{"formula": "tetragonal AgFeSc2", "sg": "P4/mmm", "case": "(110) slab, 8.8 Å thick film", "xc": "r2SCAN", "remark": "doubtful", "vacuum work function [eV]": 3.79}